Calculated properties

Sc2Al3Si2 in #12 by DFT (r2SCAN) => field gradient Vzz (Sc) -1.60 ×10²¹ V/m², field gradient's asymmetry (Sc) 0.28, quadrupole coupling size (Sc) 8.53 MHz, highest NQR line (Sc) 1.81 MHz, field gradient Vzz (Si) 1.45 ×10²¹ V/m², field gradient's asymmetry (Si) 0.46
Li2BaSbH in #63 by DFT (r2SCAN) => field gradient Vzz (H) 0.27 ×10²¹ V/m², field gradient's asymmetry (H) 0.09, quadrupole coupling size (H) 0.019 MHz, highest NQR line (H) 0.015 MHz
Mg2GaBi in #123 by DFT (r2SCAN) => field gradient Vzz (Mg) 0.07 ×10²¹ V/m², field gradient's asymmetry (Mg) 0.76, quadrupole coupling size (Mg) 0.346 MHz, highest NQR line (Mg) 0.095 MHz, field gradient Vzz (Ga) -5.20 ×10²¹ V/m², field gradient's asymmetry (Ga) 0.00
C12H8B2I2 in #12 by r2SCAN+rVV10 => field gradient Vzz (B) 3.58 ×10²¹ V/m², field gradient's asymmetry (B) 1, quadrupole coupling size (B) 3.51 MHz, highest NQR line (B) 2.03 MHz, field gradient Vzz (I) 57.1 ×10²¹ V/m², field gradient's asymmetry (I) 0.52
K2Pd3ThS6 in Fmmm by r2SCAN+rVV10 => field gradient Vzz (Th) -10.0 ×10²¹ V/m², field gradient's asymmetry (Th) 0.30, quadrupole coupling size (Th) 752 MHz, highest NQR line (Th) 222 MHz
Tl2DyBiSe4 in P2/m by r2SCAN+rVV10 => field gradient Vzz (Bi) 5.83 ×10²¹ V/m², field gradient's asymmetry (Bi) 0.45, quadrupole coupling size (Bi) 59.5 MHz, highest NQR line (Bi) 9.75 MHz
Li2YBiS4 in P2/m by DFT (r2SCAN) => field gradient Vzz (Y) -0.71 ×10²¹ V/m², field gradient's asymmetry (Y) 0.33, field gradient Vzz (Bi) -2.58 ×10²¹ V/m², field gradient's asymmetry (Bi) 0.92, quadrupole coupling size (Bi) 26.3 MHz, highest NQR line (Bi) 4.07 MHz
ScCo4Al in #216 by DFT (r2SCAN) => field gradient Vzz (Sc) 0.00 ×10²¹ V/m², field gradient Vzz (Co) -3.63 ×10²¹ V/m², field gradient's asymmetry (Co) 0.00, quadrupole coupling size (Co) 36.9 MHz, highest NQR line (Co) 7.90 MHz, field gradient Vzz (Al) 0.00 ×10²¹ V/m²
Ce2Co15Ga2 in #166 by DFT (r2SCAN) => field gradient Vzz (Ga) 1.62 ×10²¹ V/m², field gradient's asymmetry (Ga) 0.00, quadrupole coupling size (Ga) 6.71 MHz, highest NQR line (Ga) 3.36 MHz
GdCrF6 in #148 by r2SCAN+U => field gradient Vzz (Gd) -2.16 ×10²¹ V/m², field gradient's asymmetry (Gd) 0.00, quadrupole coupling size (Gd) 66.2 MHz, highest NQR line (Gd) 33.1 MHz, field gradient Vzz (Cr) -0.179 ×10²¹ V/m², field gradient's asymmetry (Cr) 0.00
Ag3CrCl8 in #21 by r2SCAN+U+rVV10 => field gradient Vzz (Cr) 0.47 ×10²¹ V/m², field gradient's asymmetry (Cr) 0.19, quadrupole coupling size (Cr) 1.70 MHz, highest NQR line (Cr) 0.855 MHz
LaMg2AuGe in #107 by DFT (r2SCAN) => field gradient Vzz (La) 9.91 ×10²¹ V/m², field gradient's asymmetry (La) 0.00, quadrupole coupling size (La) 49.4 MHz, highest NQR line (La) 10.6 MHz, field gradient Vzz (Mg) 0.97 ×10²¹ V/m², field gradient's asymmetry (Mg) 0.32
Sc8IrAg2 in #12 by DFT (r2SCAN) => field gradient Vzz (Ag) -9.02 ×10²¹ V/m², field gradient's asymmetry (Ag) 0.37
MgRuSn in #74 by DFT (r2SCAN) => field gradient Vzz (Mg) 3.52 ×10²¹ V/m², field gradient's asymmetry (Mg) 0.80, quadrupole coupling size (Mg) 16.9 MHz, highest NQR line (Mg) 4.63 MHz, field gradient Vzz (Ru) -10.5 ×10²¹ V/m², field gradient's asymmetry (Ru) 0.28
C8H6N3NaO2 in #15 by r2SCAN+rVV10 => field gradient Vzz (Na) -1.24 ×10²¹ V/m², field gradient's asymmetry (Na) 0.46, quadrupole coupling size (Na) 3.11 MHz, highest NQR line (Na) 1.61 MHz
Rb2RhAgH6 in P-3m1 by DFT (r2SCAN) => field gradient Vzz (Ag) -21.0 ×10²¹ V/m², field gradient's asymmetry (Ag) 0.00, field gradient Vzz (H) 0.97 ×10²¹ V/m², field gradient's asymmetry (H) 0.08, quadrupole coupling size (H) 0.067 MHz, highest NQR line (H) 0.052 MHz